Computed values

Formula; System; Functional; Remark; Result
a-GaZnO (Ga:Zn = 1:1); "O atom (bonded to 1 Ga and 2 Zn; to 2 Ga and 2 Zn without the defect; 3.39 Å from the defect) at an O vacancy (charge +2; the missing O was bonded to 2 Ga and 1 Zn; nearest metals Ga at 2.0 Å, Ga at 2.4 Å, Zn at 2.7 Å, Ga at 3.5 Å and Ga at 3.7 Å)"; LAK on r2SCAN geometries; "such values missed their lab check; a learned potential made the glass"; quadrupole coupling C_Q of ¹⁷O -4.66 MHz
polar orthorhombic (Pca21) Hf0.25Zr0.75O2 with Ti on 6.25% of the cation sites; stress-free, one quasi-random Zr23Hf7Ti2O64 cell; r2SCAN+rVV10; -; "mean Born effective charge of Ti 5.27 e; mean Born effective charge of Zr 5.38 e; mean Born effective charge of Hf 5.29 e; mean Born effective charge of O -2.68 e"
the aqueous equilibrium [Au(C2H4NO2)(H2O)] ⇌ [Au(C2H4NO2)(OH)]⁻ + H⁺; ligand, in any protonation state: glycinate; r2SCAN-D4/SMD//B3LYP-D4 with 12 explicit outer waters; "the same calculation in ωB97M-V/SMD missed its lab check; the method's mean absolute error on like measurements is 2.6 log units"; pKa at 25 °C 3.3
a-InGaZnO (In:Ga:Zn = 4:1:1); O atom (bonded to 2 In and 1 Ga at 1.84 to 2.14 Å), non-defective cell, melt-quench realization 7; r2SCAN meta-GGA; "such values missed their lab check; a learned potential made the glass"; "quadrupole coupling C_Q of ¹⁷O 5.30 MHz; field-gradient asymmetry η 0.40"
MeOH adsorbed on bare tetragonal SrTiO3(001), SrO-ended; coverage 0.83 per nm², reacted: split into CH3O (on Sr) and H (on O), 1 O-H bond opened; HSE06-D3//r2SCAN+rVV10; "not checked against measurements; the real surface's reconstruction is left out"; reactive adsorption energy from the gas (negative if exothermic) -1.58 eV
SiH3CH3 adsorbed on silicon-terminated Mo3Si(110) after deposition of 8.9 at./nm² of silicon; 1.35 nm² of surface per periodic cell; r2SCAN+rVV10//rev-vdW-DF2; "the same calculation in rev-vdW-DF2 missed its lab check on clean surfaces; it binds differently on the clean surface"; change in adsorption energy from the clean surface (positive if weaker) 1.18 eV
Ge (germanium); Co_Ge, electrically neutral, paramagnetic with 1 unpaired e⁻; r2SCAN meta-GGA; -; "distance from Co to Ge (the nearest Ge) 2.30 Å; stretching force constant between Co and Ge (the nearest Ge) 7.6 eV/Å²; distance from Co to Ge (the 2nd to 4th nearest Ge) 2.31 Å; stretching force constant between Co and Ge (the 2nd to 4th nearest Ge) 6.7 eV/Å²"
amorphous phase of GeS2; reaction Ge-S + HBr → Ge-Br + H-S of one molecule with one Ge-S bond, at a typical Ge–S–Ge linkage of 82°, breaking bond 2.27 Å, target Ge bonded to 4 S, leaving S to 2 Ge; r2SCAN+rVV10; "this method missed its lab check on reaction energies; a learned potential made the glass"; reaction energy (from the free gas and the empty glass, negative if favourable) -0.19 eV
dimerized Si0.5Ge0.5(100)-(2×1) with all dimer atoms singly capped by hydrogen; etch step (*Si)2(*SiH)Ge(OH) + H2O(g) + H2O(g) → (*Si)2Ge(OH)2 + *SiH2 + H2O(g) (H2O breaking the Ge-Si dimer bond, with a second H2O as the proton's relay), Ge site with initial bond lengths Ge-O 1.81 Å and Ge-Si 2.40, 2.41, 2.46 Å, breaking the 2.46 Å bond, 1.22 nm² cell; RPBE//r2SCAN+rVV10; "not checked against measurements; one random arrangement of the alloy"; "co-adsorption energy of both molecules before reaction (negative if bound) -0.08 eV; reaction energy (from the separated reactants to the separated products) 0.27 eV; reaction energy (from the separated reactants to the adsorbed products, before desorption) 0.28 eV; desorption energy of the gaseous product 0.00 eV"
C2H5 on Ru(0001) with 1.9 chd nm⁻² preadsorbed; 1.59 nm² cell, chd: 1,3-cyclohexadiene; RPBE//rev-vdW-DF2; the same calculation in rev-vdW-DF2 missed its lab check on clean surfaces; formation energy (against CH4(g) and H2(g)) 1.96 eV
clean aluminum (111) surface; ordered monolayer of the phosphonic acid C12H27O3P (R-PO(OH)2 → RPO3* + H2, R = dodecyl), packing density 3.63 molecules/nm², 1 per supercell; rev-vdW-DF2; -; "number of gauche bonds in the tails 0 per cell; mean number of bonds to the surface 3 per molecule; mean bond length from the molecule's O to the surface's Al 1.85 Å"
α-cristobalite SiO2(101) with 4.9 single silanols per nm²; "band of the O-H stretch of weakly hydrogen-bonded OH bonded to Si (the higher in wavenumber of 2 such; 2 modes per cell) at the reacting site before the step O-H* + SiH2I2 → O-SiH2I* + HI, 1.6 nm² cell"; r2SCAN+rVV10; not checked against measurements; infrared intensity (per cell, field normal to the surface) 8.9 km/mol